MgNiRuP2 (I-4m2) was studied in r2SCAN, where its wavelength at the reflectance minimum equals 420 nm and its R at the reflectance dip equals 36 %. La2AgGa10 (I4/mmm) was studied in r2SCAN, where its wavelength at the reflectance minimum equals 540 nm and its R at the reflectance dip equals 62 %. Within r2SCAN+rVV10, La2YSnN (P4/mmm) is found to have a wavelength at the reflectance minimum of 670 nm and a R at the reflectance dip of 35 %. Within r2SCAN, ZrPd2Al5 (I4/mmm) is found to have a wavelength at the reflectance minimum of 400 nm and a R at the reflectance dip of 48 %. YbGa (Pm-3m) was studied in r2SCAN, where its wavelength at the reflectance minimum equals 600 nm and its R at the reflectance dip equals 49 %. Within r2SCAN, Cr2MnNi9 (P4/mmm) is found to have a wavelength at the reflectance minimum of 690 nm and a R at the reflectance dip of 53 %. BaPt3Al5 (Cmcm) was studied in r2SCAN, where its wavelength at the reflectance minimum equals 390 nm and its R at the reflectance dip equals 39 %. Within r2SCAN, Pd3Sn2Se2 (R-3m) is found to have a wavelength at the reflectance minimum of 470 nm and a R at the reflectance dip of 48 %. Sc4Ru2RhSn (R-3m) was studied in r2SCAN, where its wavelength at the reflectance minimum equals 530 nm and its R at the reflectance dip equals 39 %. Within r2SCAN, Y3Mg3AgZn2 (P-62m) is found to have a wavelength at the reflectance minimum of 490 nm and a R at the reflectance dip of 54 %. La3Ga2Si2 (C2/m) was studied in r2SCAN, where its wavelength at the reflectance minimum equals 420 nm and its R at the reflectance dip equals 48 %. Within r2SCAN, YNi3Ga2 (P6/mmm) is found to have a wavelength at the reflectance minimum of 520 nm and a R at the reflectance dip of 36 %. Ti2Ni4Cu3 (P-3m1) was studied in r2SCAN, where its wavelength at the reflectance minimum equals 480 nm and its R at the reflectance dip equals 54 %. Y3Ni4Ga4 (I-43m) was studied in r2SCAN, where its wavelength at the reflectance minimum equals 520 nm and its R at the reflectance dip equals 44 %. Within r2SCAN+rVV10, CaC12 (P6/mmm) is found to have a wavelength at the reflectance minimum of 400 nm and a R at the reflectance dip of 15 %. Ti4C2SbAs (P-6m2) was studied in r2SCAN, where its wavelength at the reflectance minimum equals 470 nm and its R at the reflectance dip equals 38 %. ordered Zr0.5Ti0.5Zn3 (P-6m2) was studied in r2SCAN, where its wavelength at the reflectance minimum equals 600 nm and its R at the reflectance dip equals 47 %. Pd2AsO6 (P42/mnm) was studied in r2SCAN, where its wavelength at the reflectance minimum equals 610 nm and its R at the reflectance dip equals 22 %. La8RuRh2 (C2/m) was studied in r2SCAN, where its wavelength at the reflectance minimum equals 400 nm and its R at the reflectance dip equals 47 %. Within r2SCAN, La3Ir2 (P-3m1) is found to have a wavelength at the reflectance minimum of 730 nm and a R at the reflectance dip of 31 %. PuRh3 (Pm-3m) was studied in r2SCAN, where its wavelength at the reflectance minimum equals 520 nm and its R at the reflectance dip equals 57 %. LaMgCu4 (F-43m) was studied in r2SCAN, where its wavelength at the reflectance minimum equals 490 nm and its R at the reflectance dip equals 47 %. ScRu3Ga2 (Cmmm) was studied in r2SCAN, where its wavelength at the reflectance minimum equals 610 nm and its R at the reflectance dip equals 41 %. Within r2SCAN, YSc2RhPd2Sn3 (Amm2) is found to have a wavelength at the reflectance minimum of 440 nm and a R at the reflectance dip of 46 %. Within r2SCAN, SrPtCuAl5 (Imm2) is found to have a wavelength at the reflectance minimum of 720 nm and a R at the reflectance dip of 53 %. Within r2SCAN, CaYPdGa (F-43m) is found to have a wavelength at the reflectance minimum of 630 nm and a R at the reflectance dip of 27 %. Sr2AgAu3In4 (P-4m2) was studied in r2SCAN, where its wavelength at the reflectance minimum equals 740 nm and its R at the reflectance dip equals 63 %. Within r2SCAN, HfZrRhZn (P4mm) is found to have a wavelength at the reflectance minimum of 390 nm and a R at the reflectance dip of 39 %. Within r2SCAN, Sc2MgZrN (P4/mmm) is found to have a wavelength at the reflectance minimum of 580 nm and a R at the reflectance dip of 41 %. Within r2SCAN, Ti5Ir6Zn (Immm) is found to have a wavelength at the reflectance minimum of 470 nm and a R at the reflectance dip of 54 %. Within r2SCAN, Y3Au2Al9 (Immm) is found to have a wavelength at the reflectance minimum of 660 nm and a R at the reflectance dip of 57 %.